Computed values

r2SCAN meta-GGA gives orthorhombic RuB$_2$(100) surface (8.6 Å thick film) a surface energy of 2.67 J/m2.